When the magnesium zinc oxide MgZn5O6 (Cm) (ε_biax = +1.6% in the (001) plane) is calculated with SevenNet-l3i5 (machine-learned potential), the energy relative to the unstrained structure is 3.196 meV atom⁻¹ and the avg. in-plane stress (+ = tension) is 2.569 GPa.

When the titanium niobium nitride Ti3NbN4 (P4/mmm) (+2.4% strain along [110], no Poisson relaxation) is calculated with GFN1-xTB (tight binding), the energy relative to the unstrained structure is 6.793 meV atom⁻¹ and the uniaxial stress (tension positive) is 9.045 GPa.

We ran rev-vdW-DF2 on ordered MoSe0.5Te1.5 (P3m1) (-0.8% axial strain in the [0001] direction) and found that its energy relative to the unstrained structure is 0.304 meV atom⁻¹ and its uniaxial stress (tension positive) is -0.403 GPa.

We ran GGA-PBEsol on Na4AgAlSn2 intermetallic (C2/m) (+2% axial strain in the [001] direction) and found that its energy relative to the unstrained structure is 1.133 meV atom⁻¹ and its uniaxial stress (tension positive) is 0.797 GPa.

We ran LDA on Ge1 O7 Sc2 Si1 (Cm) (ε_biax = +0.8% in the (001) plane) (remark: doubtful: it includes the strain energy of another functional's geometry) and found that its energy relative to the unstrained structure is 2.647 meV atom⁻¹.

When a 2D slab of Bi2 Ge1 Te4 (in-plane strain: +3%, biaxial) is calculated with PET-MAD-S 1.6 (machine-learned potential), the energy relative to the unstrained structure is 10.38 meV atom⁻¹ and the mean in-plane 2D stress (positive = tensile) is 2.279 N/m.

When ferroelectric LiTaO3 (R3c) ((0001) in-plane biaxial strain of +2.25%, no out-of-plane cell relaxation) is calculated with GGA-PBEsol, the energy relative to the unstrained structure is 8.050 meV atom⁻¹ and the avg. in-plane stress (+ = tension) is 5.606 GPa.

We ran PBE+D3(BJ) on Ga4SeS3 (P3m1) (-1.2% uniaxial strain along [1-100]) and found that its energy relative to the unstrained structure is 1.106 meV atom⁻¹ and its uniaxial stress (tension positive) is -1.175 GPa.

When pyrite-type RuS2 (Pa-3) (ε_biax = -0.75% in the (001) plane) is calculated with GGA-PBEsol, the energy relative to the unstrained structure is 2.627 meV atom⁻¹ and the avg. in-plane stress (+ = tension) is -3.869 GPa.

We ran PET-OMat-S (machine-learned potential) on the niobium vanadium selenide Nb3VSe6 (P6_322) (+0.75% axial strain in the [1-100] direction) and found that its energy relative to the unstrained structure is 0.438 meV atom⁻¹ and its uniaxial stress (tension positive) is 0.938 GPa.

We ran GGA-PBEsol on a 2D slab of zinc oxide ZnO (in-plane strain: +0.75%, biaxial) and found that its energy relative to the unstrained structure is 1.824 meV atom⁻¹ and its mean in-plane 2D stress (positive = tensile) is 1.357 N/m.

When RhCu2Al6 intermetallic (C2/m) (-2% axial strain in the [100] direction) is calculated with GGA-PBE, the energy relative to the unstrained structure is 2.657 meV atom⁻¹ and the uniaxial stress (tension positive) is -2.587 GPa.

We ran GGA-PBE on ordered Sn0.1Si0.4Ge0.5 (Imm2) ([001], [100] shear strain component = +3%) and found that its energy relative to the unstrained structure is 3.916 meV atom⁻¹ and its shear stress component is 1.794 GPa.

When the calcium lead titanium oxide CaPbTi2O6 (Pmm2) (-2.25% strain along [010], no Poisson relaxation) is calculated with CHGNet 0.3.0 (machine-learned potential) (remark: doubtful: it relaxed to a cell whose proportions differ from the given one's by over 8%), the energy relative to the unstrained structure is 2.995 meV atom⁻¹ and the uniaxial stress (tension positive) is -3.134 GPa.

When a 2D slab of yttrium vanadium sulfide YVS6 (in-plane strain: +4.8%, biaxial) is calculated with GGA-PBEsol (remark: doubtful), the energy relative to the unstrained structure is 18.46 meV atom⁻¹ and the mean in-plane 2D stress (positive = tensile) is 3.014 N/m.

We ran GGA-PBEsol on Ge3 Si2 Sn1 (Imm2) (-1% axial strain in the [010] direction) and found that its energy relative to the unstrained structure is 0.909 meV atom⁻¹ and its uniaxial stress (tension positive) is -1.253 GPa.

We ran MACE-MPA-0 (machine-learned potential) on defect pyrochlore CsW2O6 (ε_biax = +3% in the (001) plane) and found that its energy relative to the unstrained structure is 17.03 meV atom⁻¹ and its avg. in-plane stress (+ = tension) is 5.470 GPa.

We ran PET-MAD-S 1.6 (machine-learned potential) on B4 N3 P1 (Pmm2) (+3.6% strain along [010], no Poisson relaxation) and found that its energy relative to the unstrained structure is 17.70 meV atom⁻¹ and its uniaxial stress (tension positive) is 20.82 GPa.

We ran PET-OMat-S (machine-learned potential) on Ba4OBr6 (P63mc) (-1.5% uniaxial strain along [0001]) and found that its energy relative to the unstrained structure is 0.661 meV atom⁻¹ and its uniaxial stress (tension positive) is -0.397 GPa.

We ran GGA-PBE on the aluminum gallium phosphide Al5GaP6 (P31m) (ε_biax = -0.8% in the (0001) plane) and found that its energy relative to the unstrained structure is 1.567 meV atom⁻¹ and its avg. in-plane stress (+ = tension) is -1.522 GPa.

When the tungsten molybdenum silicide W2MoSi6 (C222) (ε_biax = +1.5% in the (100) plane) is calculated with GGA-PBEsol, the energy relative to the unstrained structure is 9.399 meV atom⁻¹ and the avg. in-plane stress (+ = tension) is 7.424 GPa.

When high quartz (SiO2) (ε_biax = -0.75% in the (10-10) plane) is calculated with non-SCC DFTB (tight binding), the energy relative to the unstrained structure is 0.992 meV atom⁻¹ and the avg. in-plane stress (+ = tension) is -1.636 GPa.

When hexagonal Na2CO3 (ε_biax = +4.5% in the (0001) plane) is calculated with GGA-PBE, the energy relative to the unstrained structure is 16.72 meV atom⁻¹ and the avg. in-plane stress (+ = tension) is 4.547 GPa.

When Mg5In intermetallic (P-62m) (+0.75% axial strain in the [0001] direction) is calculated with GGA-PBE, the energy relative to the unstrained structure is 0.259 meV atom⁻¹ and the uniaxial stress (tension positive) is 0.263 GPa.